First-principles data

r2SCAN gives an In atom (bonded to 5 O and 1 H; to 5 O without the defect; 2.02 Å from the defect) at two interstitial H from a split H2 (charge 0; as one H on metal and a hydroxyl; the metals nearest to either H are In at 1.9 Å, In at 2.0 Å, In at 2.5 Å, In at 2.6 Å and In at 2.7 Å) in In-Ga-Zn oxide (amorphous, 10:1:1 metal atomic ratio) (remark: not checked against measurements; a learned potential made the glass; with the core hole its sign may differ) an initial-state contribution to the In 1s binding energy shift from the average over In atoms in the defect-free film of -0.01 eV and an initial-state ΔBE(In 1s) vs. the same atom without the defect of 0.02 eV.
rev-vdW-DF2 gives scission of chemisorbed Mo(CH3NCH2) into adsorbed Mo and adsorbed CH3NCH2 on Si-terminated Mo5Si3(110) a d_TS(Mo-N), breaking bond of 3.74 Å, a transition-state imaginary-mode wavenumber with immobile slab atoms, sign dropped of 51 cm⁻¹, a Q_ads^TS (Bader, net) of -1.01 e and a ZPE difference between transition state and initial state of -0.04 eV.
r2SCAN gives the N(i)–B(Ga) center in hexagonal GaN (charge +1, Cs symmetry, local vibrational mode: the 2nd highest of 8) a fraction of the mode's kinetic energy localized on the defect's B atom of 0.54, a normalized kinetic energy distribution (KED) weight in the mode for a neighboring N atom 1.60 Å away from the defect's B of 0.15, a normalized kinetic energy distribution (KED) weight in the mode for a neighboring N atom 1.61 Å away from the defect's B of 0.12, a normalized kinetic energy distribution (KED) weight in the mode for a neighboring N atom 1.65 Å away from the defect's B of 0.07 and an angle between the c axis and the displacement of the defect B atom of 81 deg.
harmonic transition-state theory on rev-vdW-DF2 predicts that the reaction HCOOH* → HCO* + OH* on Ir(211) precovered with 9.1 CO per nm² (1.09 nm² cell) (remark: this method missed its lab check on clean surfaces' barriers) has a log10(k_f/s⁻¹) at 200 °C of 1.0, a log10(k_f/s⁻¹) at 300 °C of 3.1, a log10(k_f/s⁻¹) at 400 °C of 4.6, a log10 of the backward rate constant in site⁻¹ s⁻¹ at 300 °C and unit coverages of 6.9 and a log10 of the unblocked reaction probability per gas-surface encounter at 300 °C (no blocking by the layer) of -9.7.